compound; space group; case; functional; remark; result
Pca2₁ Hf₀.₅Zr₀.₅O₂ with 6.25% Ce on the cation sites; -; (001) film at +2% biaxial strain, one quasi-random Hf15Zr15Ce2O64 cell, uniform polarization reversal with the polar and spacer layers swapping roles; r²SCAN+rVV10; "not checked against measurements; the path passes a structure below both polar states"; energy barrier for polarization reversal 17.2 meV per formula unit
β-Si₃N₄(0001) covered with NH₂ (6.0 nm⁻²) and NH (6.0 nm⁻²); -; band of the free N-H stretch of weakly hydrogen-bonded NH2 bonded to Hf and Si (one mode per cell) at the reacting site before the step N-HfCl3* + NH3 → N-HfCl2(NH2)* + HCl (earlier: HfCl4 binds at N-H and loses Cl as HCl), 1.5 nm² cell; DFT-PBEsol; "not checked against measurements; rough, from few k-points"; IIR per cell (in-plane, x + y) 34 km/mol
rhodium; No. 225; free-standing 1.76 nm thick (111) film, 8 atomic layers, 300 K, current along [10-1]; PBEsol + non-self-consistent spin-orbit coupling on rescaled r²SCAN geometries; "not checked against measurements; the relaxation wasn't fully converged; functionals differ widely on its moments"; "Sharvin conductance per unit width 40.0 G₀/nm; ballistic conductance normalised to cross-sectional area 1.78 ×10¹⁵ S/m²; (G_bal/A)/(G_bal/A)_bulk 0.777; relative conductivity σ/σ_bulk (constant-τ approximation, same τ for both) 0.632"
bare Cu(111) slab; -; "tetrakis(dimethylamido)hafnium adsorbed on a full inhibitor layer of benzotriazole (bound by benzotriazole → C6H4N3* + ½ H2; 4.7 per nm²), 1.48 nm² cell, gas at 10 Pa"; transition-state theory on optB88-vdW//r²SCAN+rVV10; "not checked against measurements; with estimated vibrations"; log10(θ) at adsorption-desorption equilibrium for the intact molecule, 250 °C, reactions ignored -7.6
P substituting for Ir at the metastable form of the coincidence interface of IrAl(110) with O-terminated α-quartz SiO2(0001); -; one solute atom per 1.27 nm², matched at 10:6 surface cells, rotated by 0°, SiO2 strained by 1.4% and -0.6%; DFT-r2SCAN; "not checked against measurements; an idealized interface, with no sites tried inside the SiO2; the partner has distorted; the clean interface may be only metastable; the host has moments that may be an artifact; the conductor would break within itself first; the fracture surfaces are metastable; the bare oxygen-rich face may have a lower form"; ΔEFS of a substitutional solute, bulk IrAl site to IrAl fracture surface (negative if bound) -5.36 eV
interstitial oxygen in low-density amorphous InGaZnO₄ (5.24 g/cm³); -; at a site where it rests at charge 0 as a peroxide ion, with O bonded to Ga at 1.93 Å, In at 2.14 Å, and O bonded to In at 2.24 Å, Zn at 2.31 Å, In at 2.31 Å; DD-PBE0; "a learned potential made the glass; not checked against measurements, and a related check on crystals missed; a single hole may be bound too weakly; one site in one model"; "charge-state transition level (0/-) under the CBM 1.01 eV; charge-state transition level (-/2-) under the CBM 1.51 eV; acceptor ionization energy (0/-) 2.66 eV; charge-state transition level (-/2-) referenced to the VBM 2.15 eV"
NO⁻ + Ir(CO)₂ fragmentation channel in DEA to gaseous Ir(CO)₂(NO); -; -; B2GP-PLYP-D3(BJ)//ωB97X-D3(BJ); not checked against measurements; thermochemical reaction threshold ΔE(0 K) 2.22 eV
zinc blende boron phosphide; No. 216; hydrogen atom occupying a phosphorus lattice site, neutral, H relaxed off the site, 1e20 defects/cm³; r²SCAN + T-matrix and Boltzmann transport; this method missed its lab check; "phonon thermal conductivity at room temperature with mean free paths limited to 20 nm by boundary scattering 24.2 W m⁻¹ K⁻¹; phonon thermal conductivity at room temperature with mean free paths limited to 100 nm by boundary scattering 49.0 W m⁻¹ K⁻¹; phonon thermal conductivity at room temperature with mean free paths limited to 1000 nm by boundary scattering 84.7 W m⁻¹ K⁻¹"
Y- and Ta-codoped o-HfO₂ (Pca2₁), Y at 6.25% and Ta at 6.25% of the cation sublattice; -; stress-free, one quasi-random Hf28Y2Ta2O64 cell, uniform polarization reversal through the tetragonal structure; DFT-PBEsol; not checked against measurements; "energy barrier for polarization reversal 65.1 meV per formula unit; total energy change on polarization reversal with the dopant configuration frozen -3.3 meV per formula unit; ½ΔP on switching, c-axis component 53.8 μC cm⁻²"
gaseous HSCH2CH2S; -; -; ωB97M-V//ωB97X-D3(BJ); not checked against measurements; adiabatic ionization potential with rearrangement of the cation 6.65 eV
zinc-blende InP; F-43m; Bi on In's site, neutral, 1e20 defects/cm³; PBEsol (partly with r²SCAN force constants) + T-matrix and Boltzmann transport; "the same calculation in r2SCAN missed its lab check; from a small supercell, whose images affect the defect strongly"; "phonon thermal conductivity at room temperature with mean free paths limited to 20 nm by boundary scattering 3.33 W m⁻¹ K⁻¹; phonon thermal conductivity at room temperature with mean free paths limited to 100 nm by boundary scattering 6.43 W m⁻¹ K⁻¹; phonon thermal conductivity at room temperature with mean free paths limited to 1000 nm by boundary scattering 10.6 W m⁻¹ K⁻¹"
4H-silicon carbide; No. 186; carbon on the silicon site next to a phosphorus atom occupying a silicon lattice site, 4H polytype, charge +1, C1 symmetry, local vibrational mode: the 7th highest of 7, in a phonon gap; DFT-r2SCAN; -; "modal kinetic energy fraction (one C at 1.72 Å from the defect C) 0.40; proportion of the vibrational mode's kinetic energy localised on the phosphorus of the defect 0.08; fraction of the mode's kinetic energy on a C atom 1.84 Å from the defect's P atom 0.04; proportion of the vibrational mode's kinetic energy localised on the carbon of the defect 0.03"